DFT results

Formula; Space group; Case; Theory; Volume [Å^3/atom]
Ag2TaNbO6; R-3; -1% uniaxial strain along [0001]; DFT (PBEsol); 11.9
monoclinic aluminum niobate; C2/m; (001) in-plane biaxial strain of -4.5%; SevenNet-l3i5 (machine-learned potential); 11.6